Relaxed structures from a DFT study of these cases:
- trimethylindium adsorbed on a full inhibitor layer of aniline (bound by aniline + OH* → C6H6N* + H2O; 4.5 per nm²) on amorphous Al2O3 with 7.2 OH per nm²
- the reaction O-H* + InMe3 → O-InMe2* + CH4 (InMe3 = trimethylindium) at a full inhibitor layer of aniline (bound by aniline + OH* → C6H6N* + H2O; 4.5 per nm²) on amorphous Al2O3 with 7.2 OH per nm²
- the reaction [C6H6N]* + InMe3 → Me* + [C6H6N]InMe2 (InMe3 = trimethylindium) at a full inhibitor layer of aniline (bound by aniline + OH* → C6H6N* + H2O; 4.5 per nm²) on amorphous Al2O3 with 7.2 OH per nm²
- trimethylindium adsorbed on a full inhibitor layer of aniline (bound by aniline + OH* → C6H6N* + H2O; 4.5 per nm²), less one molecule per cell, on amorphous Al2O3 with 7.2 OH per nm²
- the reaction O-H* + InMe3 → O-InMe2* + CH4 (InMe3 = trimethylindium) at a full inhibitor layer of aniline (bound by aniline + OH* → C6H6N* + H2O; 4.5 per nm²), less one molecule per cell, on amorphous Al2O3 with 7.2 OH per nm²
- the reaction [C6H5N]H* + InMe3 → [C6H5N]InMe2* + CH4 (InMe3 = trimethylindium) at a full inhibitor layer of aniline (bound by aniline + OH* → C6H6N* + H2O; 4.5 per nm²), less one molecule per cell, on amorphous Al2O3 with 7.2 OH per nm²

They can include metastable forms and reference structures, such as a clean host or a free molecule. Learned potentials proposed many of the starting structures, and made any amorphous part.

A slab (Al36C25H36N4O56), relaxed in r2SCAN+rVV10 with the first 52 atoms held:
157
Lattice="10.3634 0 0 -0.0736 10.699 0 0 0 32.5" pbc="T T F"
H 0.559 4.656 6
H 9.607 0.713 6.199
H 5.632 10.403 6.731
O 0.467 5.129 6.829
O 9.748 10.666 6.761
H 9.216 6.821 7.071
O 5.081 10.394 7.52
H 5.85 3.325 7.611
H 1.074 0.032 7.696
O 8.667 6.339 7.703
O 9.895 2.857 7.856
O 7.309 9.059 7.923
O 7.394 1.112 8.008
O 5.21 2.731 8.013
O 2.407 3.369 8.13
Al 9.449 4.684 8.081
Al 1.776 5.05 8.104
O 2.843 6.349 8.106
Al 8.641 10.293 8.097
O 1.708 0.529 8.281
Al 1.059 2.227 8.485
Al 5.694 1.061 8.626
O 7.882 4.029 8.639
O 9.609 8.793 8.656
Al 8.473 2.212 8.85
Al 5.698 9.097 8.78
Al 8.071 7.672 8.858
O 3.776 9.044 9.201
Al 3.864 3.176 9.336
O 0.419 4.942 9.326
O 9.387 0.712 9.424
Al 3.141 7.388 9.432
O 4.031 1.361 9.509
O 6.329 7.542 9.528
Al 2.936 10.63 9.5
O 5.972 10.427 9.972
Al 6.879 4.149 10.114
O 0.801 2.328 10.245
O 5.134 4.168 10.174
Al 10.305 8.272 10.16
O 1.593 7.613 10.329
O 9.011 7.104 10.36
O 7.605 2.534 10.503
O 2.728 4.054 10.619
Al 0.226 0.58 10.739
O 4.096 6.629 10.674
Al 0.954 4.024 10.781
O 1.936 10.629 10.955
O 7.274 5.504 11.122
Al 5.875 6.843 11.183
O 9.971 9.604 11.252
Al 4.009 4.947 11.604
Al 5.861 10.062 11.62
Al 8.888 5.961 11.694
O 10.083 4.619 11.942
Al 8.046 1.677 12.041
Al 1.995 7.304 12.108
O 9.71 1.247 12.185
O 6.397 8.42 12.193
O 4.384 10.492 12.471
O 6.856 0.478 12.568
O 2.511 5.678 12.58
O 5.254 5.943 12.614
O 4.514 3.536 12.728
O 0.303 7.518 12.719
Al 2.55 10.394 12.668
Al 10.076 9.237 12.91
O 2.781 8.538 13.088
O 2.415 1.391 13.307
O 7.591 2.819 13.4
O 8.686 5.993 13.497
O 0.932 10.21 13.581
Al 3.487 2.592 13.85
Al 5.936 3.336 13.755
Al 9.907 4.522 13.792
Al 7.107 8.548 13.869
Al 5.358 0.217 13.982
O 8.852 8.664 14.024
O 0.376 2.968 14.124
Al 0.717 1.133 14.255
Al 2.386 5.4 14.332
Al 5.19 6.169 14.311
O 5.075 1.896 14.488
Al 10.05 7.154 14.502
O 0.677 5.627 14.568
H 1.164 3.274 14.668
O 2.765 3.809 14.829
O 6.552 7.161 14.774
O 6.621 9.997 14.813
O 9.258 0.95 14.862
O 6.12 4.716 14.862
O 3.584 6.63 14.891
O 3.994 9.935 14.923
Al 8.464 2.517 14.993
Al 2.921 8.372 14.97
Al 7.707 5.669 15.051
O 8.772 4.202 15.229
O 1.081 8.109 15.28
Al 8.049 0.007 15.746
H 4.131 9.958 15.89
C 1.482 1.122 16.13
H 6.279 1.836 16.069
N 8.907 6.772 16.08
H 2.577 1.07 16.198
H 1.052 8.034 16.245
N 7.265 1.734 16.303
H 8.467 7.671 16.301
H 1.105 0.253 16.69
H 1.203 1.999 16.729
H 1.039 5.96 16.906
N 3.094 8.633 16.897
H 4.649 6.437 17.066
N 8.701 9.695 17.053
H 9.715 9.716 17.051
H 2.567 9.455 17.187
C 9.321 6.255 17.369
H 9.567 1.861 17.677
C 7.423 2.075 17.692
C 0.272 5.914 17.667
H 6.142 9.432 17.729
H 5.315 2.355 18.01
C 4.199 6.743 18.001
C 3.364 7.876 18.026
H 7.322 6.429 18.149
C 8.686 2.07 18.276
C 8.213 9.456 18.337
C 8.348 6.14 18.365
C 6.299 2.343 18.47
C 6.835 9.353 18.564
C 0.615 5.497 18.95
H 5.133 5.165 19.094
H 1.649 5.259 19.167
C 4.473 6.024 19.156
C 2.825 8.237 19.278
H 2.182 9.112 19.334
H 10.154 9.359 19.254
C 9.082 9.299 19.423
C 8.814 2.277 19.641
C 8.691 5.73 19.642
C 6.438 2.558 19.834
C 6.349 9.108 19.84
C 10.013 5.415 19.942
H 5.28 9.016 19.988
H 9.799 2.253 20.088
C 7.693 2.51 20.427
H 5.556 2.746 20.435
H 7.924 5.669 20.403
C 3.929 6.397 20.381
C 3.1 7.514 20.426
C 8.59 9.049 20.692
H 10.286 5.103 20.943
C 7.219 8.954 20.913
H 4.152 5.835 21.28
H 2.66 7.828 21.366
H 7.799 2.66 21.494
H 9.284 8.918 21.514
H 6.833 8.752 21.904

A molecule (C8H12InN), relaxed in r2SCAN+rVV10:
22
C8H12InN
N 0.273 0.984 0.154
C -0.736 0.243 0.739
C -0.999 -1.078 0.342
C -2.012 -1.813 0.937
C -2.8 -1.263 1.944
C -2.551 0.045 2.345
C -1.539 0.787 1.756
H 0.32 1.917 0.541
H -0.402 -1.526 -0.444
H -2.19 -2.83 0.607
H -3.589 -1.842 2.405
H -3.151 0.495 3.127
H -1.357 1.807 2.081
In 1.706 0.551 -1.27
C 2.896 2.321 -1.541
H 2.754 2.722 -2.545
H 3.954 2.096 -1.414
H 2.605 3.079 -0.815
C 1.71 -1.415 -2.13
H 0.762 -1.595 -2.636
H 2.523 -1.528 -2.844
H 1.823 -2.157 -1.339

A slab (Al36C27H43InN4O57), relaxed in r2SCAN+rVV10 with the first 52 atoms held:
168
Lattice="10.3634 0 0 -0.0736 10.699 0 0 0 30" pbc="T T F"
H 0.559 4.656 6
H 9.607 0.713 6.199
H 5.632 10.403 6.731
O 0.467 5.129 6.829
O 9.748 10.666 6.761
H 9.216 6.821 7.071
O 5.081 10.394 7.52
H 5.85 3.325 7.611
H 1.074 0.032 7.696
O 8.667 6.339 7.703
O 9.895 2.857 7.856
O 7.309 9.059 7.923
O 7.394 1.112 8.008
O 5.21 2.731 8.013
O 2.407 3.369 8.13
Al 9.449 4.684 8.081
Al 1.776 5.05 8.104
O 2.843 6.349 8.106
Al 8.641 10.293 8.097
O 1.708 0.529 8.281
Al 1.059 2.227 8.485
Al 5.694 1.061 8.626
O 7.882 4.029 8.639
O 9.609 8.793 8.656
Al 8.473 2.212 8.85
Al 5.698 9.097 8.78
Al 8.071 7.672 8.858
O 3.776 9.044 9.201
Al 3.864 3.176 9.336
O 0.419 4.942 9.326
O 9.387 0.712 9.424
Al 3.141 7.388 9.432
O 4.031 1.361 9.509
O 6.329 7.542 9.528
Al 2.936 10.63 9.5
O 5.972 10.427 9.972
Al 6.879 4.149 10.114
O 0.801 2.328 10.245
O 5.134 4.168 10.174
Al 10.305 8.272 10.16
O 1.593 7.613 10.329
O 9.011 7.104 10.36
O 7.605 2.534 10.503
O 2.728 4.054 10.619
Al 0.226 0.58 10.739
O 4.096 6.629 10.674
Al 0.954 4.024 10.781
O 1.936 10.629 10.955
O 7.274 5.504 11.122
Al 5.875 6.843 11.183
O 9.971 9.604 11.252
Al 4.009 4.947 11.604
Al 5.874 10.11 11.64
Al 8.889 5.929 11.724
O 10.056 4.541 11.951
Al 8.014 1.809 12.087
Al 2.002 7.28 12.079
O 9.73 1.301 12.219
O 6.367 8.452 12.219
O 4.381 10.552 12.514
O 6.865 0.552 12.584
O 2.482 5.651 12.556
O 5.253 5.954 12.607
O 0.291 7.436 12.654
Al 2.541 10.396 12.678
O 4.494 3.577 12.774
Al 10.108 9.134 12.898
O 2.748 8.549 13.065
O 7.638 3.105 13.19
O 2.319 1.422 13.343
O 8.623 5.93 13.531
O 0.889 10.238 13.534
Al 0.375 1.222 13.739
Al 6.024 3.391 13.739
Al 3.53 2.543 13.801
Al 9.655 4.351 13.843
Al 7.103 8.504 13.9
Al 5.413 0.23 14.02
O 8.844 8.615 13.959
Al 2.263 5.404 14.294
Al 5.19 6.163 14.306
O 0.209 2.886 14.381
Al 9.96 7.016 14.412
O 5.107 1.917 14.483
O 0.563 5.494 14.524
H 1.652 3.359 14.85
O 2.609 3.72 14.793
O 3.535 6.564 14.803
O 6.681 10.011 14.813
O 6.029 4.713 14.907
O 6.51 7.168 14.858
Al 2.89 8.31 14.938
O 9.459 0.842 15.025
O 4.025 9.886 14.953
O 1.033 7.996 15.166
O 8.651 4.156 15.399
Al 7.622 5.634 15.381
Al 9.302 2.539 15.814
Al 8.055 10.682 15.768
H 6.78 2.019 15.851
O 8.964 6.789 15.942
H 4.256 9.843 15.895
H 0.932 7.916 16.127
H 1.915 1.437 16.264
H 8.722 7.635 16.371
N 7.504 1.664 16.474
N 3.084 8.4 16.84
H 3.664 5.765 16.948
H 5.192 2.812 17.113
H 5.957 9.139 17.118
N 8.592 9.484 17.058
H 2.777 9.306 17.19
C 1.882 1.362 17.347
H 5.957 5.186 17.296
H 9.576 9.559 17.302
N 10.198 2.67 17.412
H 3.792 0.404 17.471
H 7.748 5.029 17.624
C 2.88 6.078 17.622
H 6.958 6.686 17.558
C 6.841 5.623 17.747
C 2.539 7.444 17.697
C 7.016 1.898 17.787
C 2.929 0.758 18.027
C 5.785 2.525 17.976
C 0.819 1.967 18.051
H 9.675 3.221 18.085
C 6.436 9.048 18.087
C 7.831 9.173 18.185
H 2.5 4.085 18.291
C 2.239 5.133 18.407
C 1.587 7.808 18.67
H 8.708 1.017 18.776
H 1.352 8.864 18.792
C 7.759 1.519 18.909
H 4.599 8.633 19.087
C 5.672 8.743 19.201
C 5.314 2.786 19.257
C 1.279 5.506 19.339
C 2.941 0.659 19.414
H 4.345 3.253 19.38
C 8.429 8.965 19.434
C 0.848 1.862 19.46
C 0.979 6.856 19.479
H 9.504 9.074 19.525
H 3.774 0.193 19.925
H 0.041 2.314 20.029
H 0.797 4.766 19.965
In 6.489 5.502 19.953
C 1.88 1.216 20.121
C 7.283 1.774 20.185
H 0.256 7.171 20.223
C 6.065 2.423 20.372
H 3.942 6.466 20.411
C 6.275 8.544 20.443
H 8.888 4.307 20.473
C 7.662 8.657 20.545
C 4.574 5.754 20.941
H 7.871 1.464 21.041
H 4.033 4.81 21.012
C 8.315 5.041 21.042
H 1.862 1.161 21.204
H 8.932 5.928 21.18
H 5.673 8.329 21.316
H 5.69 2.617 21.37
H 8.147 8.511 21.504
H 8.083 4.617 22.02
H 4.758 6.119 21.953

A slab (Al36C27H43InN4O57), relaxed in r2SCAN+rVV10 with the first 52 atoms held:
168
Lattice="10.3634 0 0 -0.0736 10.699 0 0 0 30" pbc="T T F"
H 0.559 4.656 6
H 9.607 0.713 6.199
H 5.632 10.403 6.731
O 0.467 5.129 6.829
O 9.748 10.666 6.761
H 9.216 6.821 7.071
O 5.081 10.394 7.52
H 5.85 3.325 7.611
H 1.074 0.032 7.696
O 8.667 6.339 7.703
O 9.895 2.857 7.856
O 7.309 9.059 7.923
O 7.394 1.112 8.008
O 5.21 2.731 8.013
O 2.407 3.369 8.13
Al 9.449 4.684 8.081
Al 1.776 5.05 8.104
O 2.843 6.349 8.106
Al 8.641 10.293 8.097
O 1.708 0.529 8.281
Al 1.059 2.227 8.485
Al 5.694 1.061 8.626
O 7.882 4.029 8.639
O 9.609 8.793 8.656
Al 8.473 2.212 8.85
Al 5.698 9.097 8.78
Al 8.071 7.672 8.858
O 3.776 9.044 9.201
Al 3.864 3.176 9.336
O 0.419 4.942 9.326
O 9.387 0.712 9.424
Al 3.141 7.388 9.432
O 4.031 1.361 9.509
O 6.329 7.542 9.528
Al 2.936 10.63 9.5
O 5.972 10.427 9.972
Al 6.879 4.149 10.114
O 0.801 2.328 10.245
O 5.134 4.168 10.174
Al 10.305 8.272 10.16
O 1.593 7.613 10.329
O 9.011 7.104 10.36
O 7.605 2.534 10.503
O 2.728 4.054 10.619
Al 0.226 0.58 10.739
O 4.096 6.629 10.674
Al 0.954 4.024 10.781
O 1.936 10.629 10.955
O 7.274 5.504 11.122
Al 5.875 6.843 11.183
O 9.971 9.604 11.252
Al 4.009 4.947 11.604
Al 5.873 10.109 11.64
Al 8.89 5.928 11.725
O 10.057 4.54 11.952
Al 8.014 1.808 12.088
Al 2.002 7.279 12.079
O 9.73 1.302 12.219
O 6.365 8.451 12.217
O 4.38 10.551 12.514
O 6.865 0.55 12.584
O 2.482 5.65 12.557
O 5.254 5.952 12.607
O 0.29 7.434 12.652
Al 2.54 10.396 12.678
O 4.493 3.577 12.773
Al 10.108 9.134 12.898
O 2.747 8.549 13.066
O 7.636 3.103 13.19
O 2.318 1.423 13.341
O 8.622 5.927 13.533
O 0.888 10.238 13.533
Al 0.372 1.221 13.74
Al 6.023 3.391 13.738
Al 3.529 2.542 13.799
Al 9.659 4.349 13.845
Al 7.102 8.504 13.898
Al 5.411 0.229 14.021
O 8.842 8.614 13.955
Al 2.264 5.405 14.296
Al 5.191 6.163 14.305
O 0.21 2.884 14.388
Al 9.96 7.016 14.412
O 5.105 1.916 14.481
O 0.564 5.494 14.524
O 2.61 3.721 14.793
O 3.537 6.565 14.801
O 6.678 10.009 14.812
H 1.654 3.358 14.852
O 6.032 4.713 14.905
O 6.511 7.168 14.855
Al 2.889 8.311 14.94
O 9.451 0.841 15.02
O 4.022 9.886 14.955
O 1.031 7.999 15.161
O 8.654 4.156 15.4
Al 7.626 5.636 15.37
H 6.78 2.018 15.83
Al 9.297 2.535 15.816
Al 8.05 10.681 15.769
O 8.963 6.793 15.939
H 4.251 9.849 15.897
H 0.925 7.929 16.123
H 1.915 1.455 16.257
H 8.723 7.639 16.37
N 7.494 1.666 16.464
N 3.076 8.392 16.842
H 3.613 5.748 16.926
H 5.195 2.862 17.058
H 5.957 9.106 17.108
N 8.588 9.484 17.058
H 2.786 9.3 17.2
C 1.881 1.358 17.338
H 5.892 5.328 17.292
H 9.57 9.565 17.307
H 3.808 0.432 17.449
N 10.176 2.631 17.426
H 7.65 4.933 17.601
C 2.83 6.066 17.598
H 7.074 6.677 17.601
C 2.513 7.437 17.689
C 6.985 1.909 17.768
C 6.824 5.631 17.756
C 5.762 2.557 17.933
C 2.937 0.758 18.009
C 0.806 1.928 18.052
H 9.632 3.137 18.116
C 6.432 9.033 18.081
H 2.408 4.071 18.237
C 7.825 9.174 18.184
C 2.166 5.122 18.366
C 1.561 7.805 18.661
H 8.643 1 18.789
H 1.345 8.864 18.796
C 7.699 1.515 18.905
H 4.595 8.609 19.077
C 5.268 2.822 19.204
C 5.666 8.731 19.194
H 4.305 3.306 19.309
C 1.207 5.501 19.297
C 2.948 0.632 19.394
C 8.419 8.985 19.439
C 0.833 1.795 19.458
C 0.932 6.853 19.453
H 9.492 9.108 19.534
H 3.787 0.171 19.897
H 0.706 4.761 19.909
H 0.018 2.224 20.034
In 6.462 5.492 19.958
C 1.875 1.154 20.109
C 7.199 1.772 20.171
H 0.21 7.172 20.196
C 5.988 2.44 20.334
H 3.912 6.465 20.364
C 6.265 8.549 20.441
H 8.849 4.281 20.502
C 7.65 8.678 20.549
C 4.535 5.763 20.918
H 7.763 1.448 21.038
H 3.993 4.821 20.998
C 8.275 5.02 21.064
H 1.856 1.077 21.191
H 8.896 5.904 21.206
H 5.592 2.633 21.324
H 5.661 8.337 21.313
H 8.132 8.547 21.512
H 4.701 6.148 21.926
H 8.032 4.601 22.041

A slab (Al36C24H34N4O57), relaxed in r2SCAN+rVV10 with the first 52 atoms held:
155
Lattice="10.3634 0 0 -0.0736 10.699 0 0 0 30" pbc="T T F"
H 0.559 4.656 6
H 9.607 0.713 6.199
H 5.632 10.403 6.731
O 0.467 5.129 6.829
O 9.748 10.666 6.761
H 9.216 6.821 7.071
O 5.081 10.394 7.52
H 5.85 3.325 7.611
H 1.074 0.032 7.696
O 8.667 6.339 7.703
O 9.895 2.857 7.856
O 7.309 9.059 7.923
O 7.394 1.112 8.008
O 5.21 2.731 8.013
O 2.407 3.369 8.13
Al 9.449 4.684 8.081
Al 1.776 5.05 8.104
O 2.843 6.349 8.106
Al 8.641 10.293 8.097
O 1.708 0.529 8.281
Al 1.059 2.227 8.485
Al 5.694 1.061 8.626
O 7.882 4.029 8.639
O 9.609 8.793 8.656
Al 8.473 2.212 8.85
Al 5.698 9.097 8.78
Al 8.071 7.672 8.858
O 3.776 9.044 9.201
Al 3.864 3.176 9.336
O 0.419 4.942 9.326
O 9.387 0.712 9.424
Al 3.141 7.388 9.432
O 4.031 1.361 9.509
O 6.329 7.542 9.528
Al 2.936 10.63 9.5
O 5.972 10.427 9.972
Al 6.879 4.149 10.114
O 0.801 2.328 10.245
O 5.134 4.168 10.174
Al 10.305 8.272 10.16
O 1.593 7.613 10.329
O 9.011 7.104 10.36
O 7.605 2.534 10.503
O 2.728 4.054 10.619
Al 0.226 0.58 10.739
O 4.096 6.629 10.674
Al 0.954 4.024 10.781
O 1.936 10.629 10.955
O 7.274 5.504 11.122
Al 5.875 6.843 11.183
O 9.971 9.604 11.252
Al 4.009 4.947 11.604
Al 5.861 10.11 11.639
Al 8.899 5.921 11.705
O 10.063 4.531 11.952
Al 8.002 1.805 12.088
Al 1.999 7.282 12.078
O 9.723 1.303 12.222
O 6.359 8.459 12.219
O 4.372 10.564 12.508
O 6.858 0.545 12.582
O 2.491 5.661 12.566
O 5.245 5.959 12.616
O 0.282 7.415 12.642
Al 2.536 10.404 12.678
O 4.48 3.581 12.781
Al 10.104 9.12 12.897
O 2.73 8.555 13.067
O 7.604 3.11 13.168
O 2.313 1.418 13.349
O 8.623 5.898 13.506
O 0.877 10.231 13.539
Al 6.003 3.383 13.746
Al 0.345 1.201 13.758
Al 3.519 2.54 13.81
Al 9.7 4.313 13.832
Al 7.096 8.543 13.907
O 8.838 8.571 13.938
Al 5.419 0.234 14.019
Al 2.263 5.422 14.301
Al 5.162 6.186 14.317
O 0.225 2.862 14.405
Al 9.952 7.01 14.418
O 5.099 1.919 14.486
O 0.559 5.488 14.519
O 2.62 3.744 14.792
O 6.52 7.163 14.815
O 6.691 10.039 14.828
H 1.678 3.368 14.885
O 6.036 4.733 14.905
O 3.517 6.589 14.853
Al 2.855 8.349 14.948
O 4.074 9.848 14.929
O 9.409 0.832 15.029
Al 7.663 5.618 15.113
O 0.996 7.982 15.148
O 8.647 4.135 15.354
Al 9.294 2.527 15.838
Al 8.094 0.008 15.858
H 6.783 2.083 15.917
O 8.893 6.723 15.919
H 4.307 9.78 15.873
H 1.902 1.511 16.04
H 0.898 8.022 16.11
H 8.595 7.56 16.325
N 7.502 1.711 16.534
N 2.918 8.622 16.825
H 4.081 0.911 16.981
C 2.045 1.552 17.115
H 5.773 3.633 17.14
H 3.269 5.969 17.075
N 8.489 9.423 17.072
H 2.727 9.586 17.091
H 9.466 9.347 17.337
N 10.2 2.539 17.431
H 5.924 10.015 17.574
C 3.271 1.18 17.653
C 2.655 6.411 17.848
C 2.432 7.802 17.838
C 1.006 2.036 17.936
C 7.119 2.117 17.851
C 6.216 3.17 18.016
C 7.659 8.818 18.033
H 9.639 2.918 18.186
C 6.316 9.193 18.168
H 2.343 4.541 18.834
H 9.181 7.484 18.763
H 8.37 0.694 18.865
C 2.155 5.61 18.863
C 8.146 7.794 18.858
C 1.702 8.345 18.915
C 3.495 1.187 19.024
C 7.674 1.515 18.982
H 1.54 9.421 18.951
C 5.491 8.564 19.089
H 4.459 8.88 19.179
C 1.243 2.011 19.329
C 5.879 3.62 19.285
H 4.459 0.906 19.43
H 5.175 4.438 19.388
C 7.314 7.168 19.774
C 2.452 1.59 19.855
C 1.437 6.162 19.92
C 1.23 7.538 19.941
C 5.98 7.544 19.896
H 0.453 2.355 19.99
C 7.331 1.971 20.249
C 6.438 3.025 20.409
H 7.714 6.37 20.39
H 5.328 7.054 20.608
H 1.058 5.533 20.716
H 0.683 7.992 20.76
H 2.591 1.594 20.93
H 7.763 1.487 21.117
H 6.173 3.372 21.4

A slab (Al36C27H43InN4O57), relaxed in r2SCAN+rVV10 with the first 52 atoms held:
168
Lattice="10.3634 0 0 -0.0736 10.699 0 0 0 30" pbc="T T F"
H 0.559 4.656 6
H 9.607 0.713 6.199
H 5.632 10.403 6.731
O 0.467 5.129 6.829
O 9.748 10.666 6.761
H 9.216 6.821 7.071
O 5.081 10.394 7.52
H 5.85 3.325 7.611
H 1.074 0.032 7.696
O 8.667 6.339 7.703
O 9.895 2.857 7.856
O 7.309 9.059 7.923
O 7.394 1.112 8.008
O 5.21 2.731 8.013
O 2.407 3.369 8.13
Al 9.449 4.684 8.081
Al 1.776 5.05 8.104
O 2.843 6.349 8.106
Al 8.641 10.293 8.097
O 1.708 0.529 8.281
Al 1.059 2.227 8.485
Al 5.694 1.061 8.626
O 7.882 4.029 8.639
O 9.609 8.793 8.656
Al 8.473 2.212 8.85
Al 5.698 9.097 8.78
Al 8.071 7.672 8.858
O 3.776 9.044 9.201
Al 3.864 3.176 9.336
O 0.419 4.942 9.326
O 9.387 0.712 9.424
Al 3.141 7.388 9.432
O 4.031 1.361 9.509
O 6.329 7.542 9.528
Al 2.936 10.63 9.5
O 5.972 10.427 9.972
Al 6.879 4.149 10.114
O 0.801 2.328 10.245
O 5.134 4.168 10.174
Al 10.305 8.272 10.16
O 1.593 7.613 10.329
O 9.011 7.104 10.36
O 7.605 2.534 10.503
O 2.728 4.054 10.619
Al 0.226 0.58 10.739
O 4.096 6.629 10.674
Al 0.954 4.024 10.781
O 1.936 10.629 10.955
O 7.274 5.504 11.122
Al 5.875 6.843 11.183
O 9.971 9.604 11.252
Al 4.009 4.947 11.604
Al 5.875 10.108 11.634
Al 8.904 5.935 11.716
O 10.045 4.518 11.94
Al 8.014 1.806 12.083
Al 1.977 7.264 12.075
O 9.727 1.296 12.22
O 6.374 8.458 12.211
O 4.374 10.556 12.479
O 6.85 0.571 12.568
O 2.505 5.666 12.588
O 5.231 5.968 12.624
O 0.249 7.378 12.623
O 4.528 3.561 12.74
Al 2.541 10.387 12.675
Al 10.103 9.084 12.899
O 2.712 8.541 13.052
O 7.669 3.106 13.209
O 2.305 1.403 13.336
O 8.584 5.872 13.512
O 0.874 10.205 13.55
Al 0.341 1.175 13.749
Al 3.537 2.526 13.741
Al 6.032 3.385 13.744
Al 9.633 4.28 13.805
Al 7.096 8.524 13.904
Al 5.403 0.234 13.998
O 8.84 8.556 13.966
Al 2.248 5.437 14.326
Al 5.152 6.186 14.327
O 0.176 2.831 14.407
O 5.103 1.921 14.472
O 0.532 5.437 14.474
Al 9.896 6.965 14.477
O 2.602 3.72 14.685
H 1.656 3.349 14.757
O 6.511 7.164 14.811
O 6.663 10.025 14.784
O 6.036 4.729 14.895
O 3.509 6.63 14.903
Al 2.815 8.385 14.931
O 4.009 9.908 14.872
O 9.39 0.782 15.018
O 0.989 7.918 15.126
Al 7.65 5.659 15.172
O 8.628 4.115 15.417
Al 9.218 2.457 15.783
Al 7.989 10.643 15.833
H 4.011 9.965 15.854
H 6.707 2.004 15.975
O 8.954 6.603 15.978
H 0.87 8.14 16.06
H 1.869 1.725 16.221
N 7.472 1.641 16.542
N 2.657 9.065 16.749
H 2.162 9.953 16.652
H 2.062 4.315 16.823
H 2.213 6.1 16.863
H 9.25 8.937 17.136
N 8.387 9.461 17.129
C 1.923 1.756 17.305
H 5.483 3.207 17.321
C 1.751 5.23 17.319
H 6.185 6.984 17.272
H 3.941 1.036 17.374
N 10.047 2.73 17.417
In 9.967 5.267 17.407
H 5.12 5.543 17.394
H 5.787 9.982 17.429
H 6.875 5.348 17.572
C 6.033 6.02 17.751
C 7.123 1.952 17.893
C 3.084 1.362 17.955
C 0.825 2.23 18.036
H 3.962 7.16 18.017
C 2.405 8.614 18.047
H 9.322 2.788 18.13
C 6.055 2.807 18.152
C 7.62 9.189 18.247
H 2.11 5.18 18.346
C 6.266 9.557 18.308
H 0.828 10.031 18.459
C 3.179 7.598 18.615
H 8.676 0.761 18.792
H 5.975 6.177 18.827
C 1.424 9.213 18.857
C 7.852 1.44 18.973
C 3.165 1.379 19.34
H 8.216 4.332 19.336
C 8.868 5.201 19.267
C 0.918 2.24 19.436
H 8.276 6.097 19.425
H 9.225 8.301 19.357
C 8.183 8.601 19.388
C 5.723 3.152 19.455
C 5.537 9.4 19.474
H 4.496 9.693 19.491
H 4.886 3.819 19.627
H 4.072 1.069 19.838
C 2.983 7.187 19.921
H 0.072 2.601 20.012
C 2.069 1.814 20.075
H 9.627 5.136 20.051
C 1.25 8.816 20.177
C 7.502 1.774 20.273
H 3.613 6.402 20.328
C 6.44 2.635 20.525
C 7.442 8.428 20.546
C 6.114 8.836 20.607
C 2.019 7.793 20.721
H 0.502 9.316 20.782
H 8.066 1.346 21.094
H 2.114 1.822 21.159
H 7.912 7.969 21.41
H 6.177 2.899 21.541
H 5.531 8.706 21.51
H 1.879 7.485 21.749
